Simulation summary

| Crystal | Space group | Method | Remark | Result |
|---|---|---|---|---|
| RbBa2Cr2F11 | I4/mmm | r2SCAN+U | - | heat of formation -3.5 eV/atom |
| CaY15O24 | C2 | r2SCAN | - | compression modulus 143 GPa |
| Rh8SnSb2 | Immm | r2SCAN | - | ρλ along the worst axis 26.6 ×10⁻¹⁶ Ω m² |
| KTl2AsCl6 | R-3 | r2SCAN+rVV10 shifted to the HSE06 gap | - | static refractive index n(0) 2.01; electronic part of the relative permittivity (εel) 4.02; n(589 nm) 2.08; long-wavelength birefringence 0.004; refractive-index anisotropy at 589 nm 0.007; Abbe's number 18 |
| Y6NiSb2 | P-62m | r2SCAN+rVV10 | - | DOS at the Fermi level (SOC included) 0.57 per eV per atom |
| Sb | Im-3m | r2SCAN+rVV10 | - | elastic stiffness C11 97.4 GPa; elastic stiffness C12 52.1 GPa; elastic stiffness C44 20.9 GPa |
| Sm3DyN4 | Pm-3m | r2SCAN | 4f levels left out | ρ_calc 8.81 g cm⁻³ |
| Ru2HfGa | Fm-3m | r2SCAN | - | number of electrons in occupied 4p states per Ga atom 2.1; occupied Ga 4p band centre relative to EF -3.20 eV |
| LaYCuZn | F-43m | r2SCAN | - | Im ε_inter at ħω = 3 eV 12; Im ε_inter at ħω = 5 eV 7.7 |
| YHfCo4 | F-43m | r2SCAN | - | number of electrons in occupied 4d states per Y atom 2.5; occupied Y 4d band centre relative to EF -2.67 eV; number of electrons in occupied 5d states per Hf atom 3.0; occupied Hf 5d band centre relative to EF -2.50 eV; number of electrons in occupied 3d states per Co atom 7.8; occupied Co 3d band centre relative to EF -2.27 eV |
| PuHfF7 | P2_1 | r2SCAN | - | electron DOS mass mde 18 m_e; effective density of states in the conduction band at 300 K 2e+21 cm⁻³; energy of the next same-spin conduction band above the lowest conduction band 0.00 eV; energy separation to the opposite-spin conduction band minimum 1.60 eV; DOS effective mass m*_DOS (holes) 30 m_e; effective density of states in the valence band at 300 K 4.1e+21 cm⁻³ |
| MnFeRu4Ga2 | P4/mmm | r2SCAN | - | modulus of rigidity 125 GPa; Young's modulus E 318 GPa; Poisson's ratio (μ) 0.27; ρ_calc 10.3 g cm⁻³; bulk modulus −V(∂P/∂V) 231 GPa; universal elastic anisotropy (AU) 0.43 |
| Tl6Se2S | C2/m | r2SCAN+rVV10 | - | centre of gravity of the occupied S 3p states with respect to the top of the valence band -2.66 eV |
| LaSc7 | Fm-3m | r2SCAN | - | density of states at the Fermi energy 1.44 per eV per atom |
| AuSbSe | Cm | r2SCAN+rVV10 | - | elastic stiffness C44 48.9 GPa; elastic stiffness C55 25.2 GPa; elastic stiffness C66 16.7 GPa; elastic stiffness C15 10.2 GPa; elastic stiffness C25 -18.1 GPa; elastic stiffness C35 -5.9 GPa |
| RhSi3As2 | P1 | r2SCAN | - | heat of formation -0.3 eV/atom |
| K2Au2USe4 | C2/m | r2SCAN+rVV10 | - | effective mass of holes in the b direction 0.36 m_e; hole mass along the a-axis 2.6 m_e |
| LaNi2Ga | R-3m | r2SCAN | - | optical dielectric constant (real part, 633 nm) -4.4; imaginary part of the relative permittivity at 633 nm 17 |
| C9H11Cl3N6Pt | P2_1/m | r2SCAN+rVV10 | - | heat of formation -0.1 eV/atom |
| C12H6CdF2N2O4 | C2/c | r2SCAN+rVV10 | elastically unstable | elastic stiffness C11 105 GPa; elastic stiffness C12 31.2 GPa; elastic stiffness C13 32.3 GPa; elastic stiffness C22 22.5 GPa; elastic stiffness C23 13.5 GPa; elastic stiffness C33 57.3 GPa |
| BaLaMnO4 | Pnma | r2SCAN+U shifted to the HSE06 gap | - | na(589 nm) 2.12; nb(589 nm) 2.17; refractive index n in the crystallographic c direction at λ = 589 nm 2.13 |
| SrMnSn2Br8 | P2/m | r2SCAN+U+rVV10 | - | theoretical Eg 2.8 eV |
| Ag2VF6 | P4_2/mnm | r2SCAN+U shifted to the HSE06 gap | - | photon energy hν at the 1 per micron onset of direct absorption 3.13 eV; theoretical absorption onset energy minus bandgap 0.25 eV; photon energy hν at the 10 per micron onset of direct absorption 3.55 eV; direct contribution to the absorption coefficient at 589 nm 0.00 per μm; ideal solar cell efficiency η (thickness L = 0.5 μm, direct absorption) 3.8 % |
| RbCdCl3 | Pnma | r2SCAN+rVV10 | - | elastic stiffness C11 32.0 GPa; elastic stiffness C12 19.3 GPa; elastic stiffness C13 19.3 GPa; elastic stiffness C22 46.6 GPa; elastic stiffness C23 18.1 GPa; elastic stiffness C33 38.5 GPa |